DFT results

| Formula | Space group | System | expt. | Theory | Remark | VBM depth below vacuum [eV] |
|---|---|---|---|---|---|---|
| ThSe2Cl2 | No. 12 | isolated sheet, layer number N = 1 | - | r²SCAN+D3(BJ) | - | 6.23 |
| InSiS3 | - | isolated sheet | - | HSEsol | - | 6.94 |
| CuI | P-3m1 | sheet, 1 layer | CuI (F-43m): ionisation energy 6 eV (photoemission threshold) | v2-sregTM | - | 4.92 |
| LaAt3 | No. 63 | isolated sheet, layer number N = 1 | - | r²SCAN+D3(BJ) | - | 5.74 |
| LiCl | P63/mmc | (10-10) surface, 12.3 Å film | - | HSE12s | - | 8.65 |
| KAuCl2 | No. 12 | (100) surface, film 16.3 angstroms in thickness | - | DFT (r2SCAN) | - | 6.72 |
| HfZrS2Se2 | Pm | sheet, 2 layers | - | HISS | doubtful | 6.68 |
| CaLa2ThN4 | No. 139 | (100) surface, film 12.8 angstroms in thickness | - | hybrid DFT (HSE06) | - | 3.24 |
| Sr2AlGeP | No. 11 | (010) surface, film 8.5 angstroms in thickness | - | hybrid DFT (HSE06) | - | 3.04 |
| Al2BP2As | I-4m2 | (100) surface, 9.1 Å film | - | mBEEF | - | 5.37 |
| YHBrI | No. 164 | isolated sheet, 3-layer stack | - | HSE06+D3 | doubtful | 6.61 |
| Pb2SnSSe2 | No. 164 | (11-20) surface, film 8.5 angstroms in thickness | - | HISS | - | 4.84 |